Computed values

With r2SCAN+rVV10, we obtain for a surface Al atom (bonded to F and 4 O, and to Cl of the adsorbate; 1.7 Å below the adsorbate-free surface's top heavy atom) beside intact adsorbed AlCl3 on amorphous Al2O3 surface with F at an areal density of 7.2 atoms/nm² (coverage = 0.90/nm2) (remark: one small patch, and a learned potential made the glass; the surface is metastable, as it has a lower form; a bond of the surface opens) an Al–F bond length of 1.81 angstrom, a shortest Al–O bond length of 1.83 angstrom, an Al-O bond length (max) of 2.18 angstrom and an Al–Cl(ads) bond length of 2.36 angstrom.